Simulation summary

HSE06 predicts that vanadium(IV) oxide(B) in C2/m has a net magnetization of 0.33 Bohr magnetons per atom.
LDA gives olivine LiFeAsO4 in Pnma a net magnetization of 0.57 Bohr magnetons per atom.
GGA-PBE predicts that tetragonal Sr2Fe2OS2F2 in I4/mmm (-1% uniaxial deformation along [100]) has a net magnetization of 0.86 Bohr magnetons per atom.
GGA-PBEsol gives rock-salt gadolinium(III) nitride ((001)-plane biaxial strain: -3%) a net magnetization of 3.50 Bohr magnetons per atom. In experiments on unstrained GdN (Fm-3m), the saturation moment per atom is 3.5 μB.
r²SCAN predicts that Na2MnGe3O9 in P63/m has a net magnetization of 0.00 Bohr magnetons per atom.
SCAN gives orthorhombic Mn2Fe3 in Fmmm ((001)-plane biaxial strain: -3.6%) a net magnetization of 1.57 Bohr magnetons per atom.
GGA-PBE gives tetragonal Ta4FeP in P4/mcc a net magnetization of 0.00 Bohr magnetons per atom.
GGA-PBE gives Ti7Cu3Al4 in P4mm (-1% biaxial strain in the (001) plane) a net magnetization of 0.01 Bohr magnetons per atom.
GGA-PBEsol gives orthorhombic Ba2MnVO6 in Pmm2 ((001)-plane biaxial strain: +3%) a net magnetization of 0.38 Bohr magnetons per atom.
revPBE predicts that beta-cobalt metal has a net magnetization of 1.65 Bohr magnetons per atom. Measurements on it find a saturation moment per atom of 1.7 μB (fcc, bulk phase value).
GGA-PBEsol predicts that trigonal CdHgMn2S4 in P3m1 (remark: not the ground state) has a net magnetization of 1.25 Bohr magnetons per atom.
GGA-PBEsol predicts that MnCu3 in Cmmm (-1.5% uniaxial strain along [010]) (remark: not the ground state) has a net magnetization of 0.88 Bohr magnetons per atom.